According to HSE06, Na3VSSe3 (R3m) has a bulk modulus B0 of 9 GPa.
At the PET-OMat-S (machine-learned potential) level, TaMoIrRh (Pmmm, orthorhombic) (on the lattice of WMoIrRh) shows a bulk modulus B0 of 309 GPa.
At the PBEsol level, RuNiAl₂ (P4/mmm, tetragonal) shows a bulk modulus B0 of 192 GPa.
At the r2SCAN level, Ba₄Al (I4/m, tetragonal) (on the lattice of Ba4Ga) shows a bulk modulus B0 of 12 GPa.
According to PET-OMat-S (machine-learned potential), WPt₄Ag₃ (I4/mmm, tetragonal) has a bulk modulus B0 of 170 GPa.
At the PET-MAD-S 1.6 (machine-learned potential) level, CaSr₃Pd (I4mm, tetragonal) shows a bulk modulus B0 of 16 GPa.
According to PET-OMat-S (machine-learned potential), Mg₃Be₂Se₄Te (R3m, rhombohedral) has a bulk modulus B0 of 49 GPa.
According to PET-MAD-S 1.6 (machine-learned potential), Sr3Mg2Ag2Bi4 (P-3m1) has a bulk modulus B0 of 37 GPa.
At the r2SCAN+rVV10 level, VWMoSe6 (P3m1) (on the lattice of NbWMoSe6) shows a bulk modulus B0 of 43 GPa.
At the PET-OMat-S (machine-learned potential) level, ordered Hf₀.₅Ti₀.₅Pd₂ (Pmma, orthorhombic) (remark: doubtful: it relaxed to a cell whose proportions differ from the given one's by over 8%) shows a bulk modulus B0 of 157 GPa.
According to PET-OMat-S (machine-learned potential), Nb₂Cu₃ (P4/nmm, tetragonal) has a bulk modulus B0 of 150 GPa.
At the PET-OMAD-S (machine-learned potential) level, Ca₅Mg₄Al (P4/mmm, tetragonal) shows a bulk modulus B0 of 28 GPa.
According to r2SCAN, PbSbAsO₆ (P312, trigonal) has a bulk modulus B0 of 119 GPa.
At the PBEsol level, Li2SiSeO6 (R3) shows a bulk modulus B0 of 103 GPa.
At the r2SCAN level, Zr₄FeNi (I422, tetragonal) shows a bulk modulus B0 of 120 GPa.
At the PBEsol level, MgZn₃Se₂Te₂ (Pmm2, orthorhombic) shows a bulk modulus B0 of 53 GPa.